DFT results

When BiIn3S6 (P21/m) is calculated with r2SCAN+rVV10, the shear modulus G is 22 GPa and the modulus of elasticity in tension is 55 GPa.